First-principles data

Task: estimate the r²SCAN+rVV10 result for rhombohedral B2 O6 Te1 [R-3, rhombohedral].
Answer: magnetic moment 0.00 μB/atom

Q: What does r²SCAN+rVV10 give for hexagonal As1 Hg3 I1 Se4 [P6₃mc, hexagonal]?
A: The magnetic moment is 0.00 μB/atom.

Q: What does r2SCAN give for tetragonal Mn1 P1 Rh3 [P4/nmm, tetragonal]?
A: The E_form is -0.62 eV atom⁻¹.

Q: What does HSE06 give for LiGaH4 [I41]?
A: The calculated energy band gap is 4.91 eV.

Task: estimate the r2SCAN result for trigonal I3 K2 Na1 O9 [P3c1, trigonal] (remark: without LO-TO splitting).
Answer: highest-frequency Γ mode without LO–TO splitting 795 1/cm

Q: What does PBEsol give for Ti2O3S [C2]?
A: The density ρ is 3.41 g/cm^3.

Task: estimate the a calculation of effective masses (r²SCAN on HSE06's structure, without spin-orbit coupling) result for monoclinic cadmium metagermanate (CdGeO₃) [C2/c, monoclinic].
Answer: splitting between the spin-up and spin-down valence band maxima 0.00 eV

Q: What does optB88-vdW give for ThTe3 [P21/m]?
A: The density ρ is 7.08 g/cm^3.
When ThTe3 (P21/m) is measured, the density is 7.4 g/cm³ (ZrSe3 type, monoclinic, measured density, direct density measurement).

Task: estimate the a learned potential, on a structure that the potential relaxed and DFT didn't result for orthorhombic As1 K2 Pd1 [Cmcm, orthorhombic].
Answer: volume after relaxation with a machine-learning interatomic potential instead of DFT 27.18 A^3/atom, MLIP formation energy (MLIP-relaxed structure, no DFT relaxation) -0.424 eV atom⁻¹ and MLP-predicted formation energy with respect to competing phases for a structure relaxed by the MLP only, without DFT -10 meV per atom

Task: estimate the r²SCAN+rVV10 result for trigonal Al5 As1 O9 [P-3, trigonal].
Answer: density ρ 4.01 g/cm^3, energy above the lowest-energy combination of other phases 6 meV per atom and atomisation energy per atom 6.18 eV atom⁻¹

Q: What does r2SCAN give for cubic Ba1 Be1 Pb3 [Pm-3m, cubic]?
A: The lowest zone-center optical phonon frequency is -58 1/cm and the maximum phonon frequency ω_max at the Gamma point (no NAC) is 307 1/cm.

Task: estimate the PBEsol, at 0 K, by one route result for rhombohedral gallium oxyhydroxide (GaO(OH)) [R3m, rhombohedral].
Answer: spontaneous polarization Ps 30.6 μC/cm²

Q: What does phonons alone in r²SCAN, at 300 K give for Ca3Ir4Al4 [I-43m]?
A: The r2SCAN electron mean free path at 300 K is 7.2 nm.

Q: What does PBE give for TiVOs2 [Fm-3m]?
A: The mean atomic volume is 14.3 A^3/atom.

Q: What does r2SCAN give for Cu2BeSiSe4 [I-4] (temperature: 300)?
A: The lattice thermal conductivity along the most conductive direction at 300 K (BTE, r2SCAN) is 7.07 W m-1 K-1, the smallest eigenvalue of the κL tensor at 300 K (r2SCAN-BTE) is 6.71 W m-1 K-1, the highest-to-lowest directional ratio of lattice thermal conductivity κl at 300 K obtained by solving the BTE with r2SCAN force constants is 1.05, the isotropic average of the lattice thermal conductivity tensor at 300 K without isotopic disorder (phonon Boltzmann equation, r2SCAN meta-GGA) is 6.90 W m-1 K-1, the ⟨Γ/ω⟩ (phonon BTE, r2SCAN, 300 K) is 1.6 % and the r2SCAN BTE coherent share of κ_lat at 300 K is 2 %.

Q: What does r²SCAN+rVV10 give for monoclinic B1 Be1 F5 [Cc, monoclinic]?
A: The mean atomic volume is 11.3 A^3/atom.